Crystal	Symmetry	Functional	Remark	Result
RuB	P63/mmc	r2SCAN	-	E_f -0.18 eV per atom
orthorhombic Pb4GeTe5	Immm	PBEsol	without LO-TO splitting	highest-frequency Γ mode without LO–TO splitting 126 cm⁻¹